Simulation summary

According to DFT-r2SCAN, Ir₄Rh₄Mg (P-3m1) has an energy above competing phases of 3 meV/atom and a states at Fermi level of 0.83 per eV per atom.

At the DFT-r2SCAN level, LiPHF₅ (P-1) shows an energy above competing phases of 30 meV/atom.

At the r2SCAN+rVV10 level, Sn₃Hg₃Rb₄F₁₈ (P-3) shows an energy above competing phases of 39 meV/atom.

At the r2SCAN+rVV10 level, NaPo (P63/mmc) shows an energy above competing phases of 43 meV/atom and a states at Fermi level of 0.46 per eV per atom.

At the DFT-r2SCAN level, MoWTiC₃ (R3m) shows an energy above competing phases of 17 meV/atom and a states at Fermi level of 0.10 per eV per atom.

At the r2SCAN+rVV10 level, CaKICl₂ (Cmcm) shows an energy above competing phases of 46 meV/atom.

At the DFT-r2SCAN level, AuRbTe (Pmma) shows an energy above competing phases of -66 meV/atom.

At the DFT-r2SCAN level, In₂Mg₃Ba (P6/mmm) shows an energy above competing phases of 77 meV/atom and a states at Fermi level of 0.45 per eV per atom.